r2SCAN+rVV10 gives Pm-3m LaMg(110) on R-3m PtTe(0001) a work of separation of 1.77 J/m², a shortest distance across of 2.81 Å and a contact potential of -1.39 eV.

r2SCAN+rVV10 predicts that a film of lithium chloride (100) on NaErS$_{2}$(10$\bar{1}$4) has a work of separation of 0.338 J/m², a shortest distance across of 2.47 Å and an interface dipole of -0.258 eV.